{"formula": "CHCHCC/Ru(101̄5)", "xc": "optB88-vdW//rev-vdW-DF2", "remark": "the same calculation in rev-vdW-DF2 missed its lab check", "ΔE_form (ref. CH₄(g) and H₂(g)) [eV]": 3.70}